DFT results

[HSE06 hybrid DFT] m-hafnium oxide, lithium incorporated on the hafnium sublattice, ground-state configuration in each charge state (remark: not checked against measurements): formation energy relative to the unstrained crystal at -1.5% hydrostatic volume strain, charge -3, Fermi energy at the valence band edge = 130 meV, formation energy relative to the unstrained crystal at +1.5% hydrostatic volume strain, charge -3, Fermi energy at the valence band edge = -98 meV, strain-induced shift in formation energy under -2% in-plane biaxial strain on (001), q = -3, EF = E_VBM = 369 meV, strain-induced shift in formation energy under +2% in-plane biaxial strain on (001), q = -3, EF = E_VBM = -331 meV, strain-induced shift in formation energy for charge state q = -3 with EF at the valence band maximum, uniaxial stress along [100], ε = -1% = 144 meV, strain-induced shift in formation energy for charge state q = -3 with EF at the valence band maximum, uniaxial stress along [100], ε = +1% = -147 meV